- monoclinic HfO2(-111) hydroxylated to 2.3 bridged and 2.3 terminal OH groups/nm², surface O atom (bonded to Hf, and to Si of the adsorbate; accepting an H bond from O; level with the adsorbate-free surface's top heavy atom) beside the adsorbed product of the step O-Si(OEt)3* + H2O → O-Si(OH)(OEt)2* + EtOH (earlier: Si(OEt)4 binds at O-H and loses OEt as EtOH), coverage 0.76 per nm²: r²SCAN+rVV10 (remark: the product may have lower forms) d(O–Hf) 2.04 Å, surface–adsorbate O–Si bond length 1.64 Å, hydrogen-bond distance to the H of the donor O–H group 1.99 Å